Calculated properties

Q: What does WC give for the (010) surface of Ti3Ru3Ni2Al2 [#38] (film thickness 8.3 Å)?
A: The work function is 4.24 eV.